* calcium bismuth titanium oxide (CaBi₂TiO₆) (space group R3), zinc substitutional on bismuth (Zn_Bi) (3-fold site), 1 in 6: HSE calculated widest band gap in the vicinity of the Fermi level 2.623 eV, calculated HOMO-LUMO energy gap ΔEHL 0.840 eV, cell spin magnetic moment 1 μB, largest local magnetic moment (spin contribution) 0.217 μB
* potassium sodium indium bromide (K₂NaInBr₄) (space group P2/m): PBE0-1/3 calculated widest band gap in the vicinity of the Fermi level 4.841 eV, calculated HOMO-LUMO energy gap ΔEHL 4.841 eV